First-principles data

## tetragonal Be2 Pt1 S3 (space group P-4m2, tetragonal)
r²SCAN, on the structure from r²SCAN results
r2SCAN electronic dielectric constant ε_∞: 7.05

## monoclinic Ca1 N3 Re1 (space group C2/c, monoclinic)
r²SCAN, on the structure from r²SCAN results
r2SCAN electronic dielectric constant ε_∞: 5.87

## hexagonal C3 Cu1 Hf1 K1 N6 (space group P63, hexagonal)
r²SCAN, on the structure from r²SCANh results
r2SCAN electronic dielectric constant ε_∞: 4.63

## Na2Cu2TiS4 (space group P42/mcm)
r²SCAN, on the structure from r²SCAN+rVV10 results
r2SCAN electronic dielectric constant ε_∞: 5.46